Calculated properties

With r2SCAN on HSE06 geometries, we obtain for Ga on Si's site next to interstitial C in 4H-SiC [P63mc] (4H polytype, charge 0, spin 1/2, on the quasi-cubic site of Si, about Cs symmetry, nucleus: Si with 4 C at 1.79 to 1.86 Å, 1.79 Å from the atom with the most spin, mean of 2 alike) a net unpaired spin inside the atomic Voronoi polyhedron of 0.053 electrons.